With r2SCAN+rVV10, we obtain for C11H23N3OS2 (P-1) a distance between the nearest hydrogen and oxygen atoms of 0.98 Å, a distance between the nearest hydrogen and nitrogen atoms of 1.05 Å, a distance between the nearest carbon and hydrogen atoms of 1.09 Å, a distance between the nearest carbon and nitrogen atoms of 1.35 Å and a distance between the nearest carbon and sulfur atoms of 1.70 Å.